Simulation summary

compound	functional	E − E_rocksalt [meV/atom]
zinc-blende PbS	LDA	317.4